Computed values

Crystal & Space group & Case & Method & Result \\
\hline
Fe2VSe4 & C2/m & - & rev-vdW-DF2 & average DOS within approximately ±0.2 eV of the Fermi level 0.755 states/eV per atom; electron spin polarization in an energy window around E_F -11.55 %; maximum local spin moment 2.305 μB \\
MnP-type nickel monosilicide & Pnma & (001) slab, d_slab = 5.5 Å & DFT (PBEsol) & average DOS within approximately ±0.2 eV of the Fermi level 0.581 states/eV per atom \\
ordered TiSi0.5Ge0.5 & C2/m & - & DFT (r2SCAN) & average DOS within approximately ±0.2 eV of the Fermi level 0.512 states/eV per atom \\
PtAl & P4/mmm & (110) slab, d_slab = 18.1 Å & DFT (PBEsol) & average DOS within approximately ±0.2 eV of the Fermi level 0.329 states/eV per atom \\